With r2SCAN0, we obtain for CuH (space group P6₃mc, hexagonal) an elastic modulus C33 of 161 GPa, an elastic modulus C44 of 41.3 GPa and an elastic modulus C66 of 38.7 GPa.